DFT results

* C2N3Ta2W3 (#156): MACE-MPA-0 (machine-learned potential) enthalpy of formation -0.38 eV/atom
* intermetallic LaAu4Al3 (#123): r2SCAN+rVV10 (remark: doubtful: it includes the strain energy of another functional's geometry) enthalpy of formation -0.58 eV/atom
* As3Ba7N2 (#139): DFT (PBEsol) enthalpy of formation -0.87 eV/atom
* SrGaBO4 (Pnma): revTPSS (remark: doubtful: it includes the strain energy of another functional's geometry) enthalpy of formation -2.47 eV/atom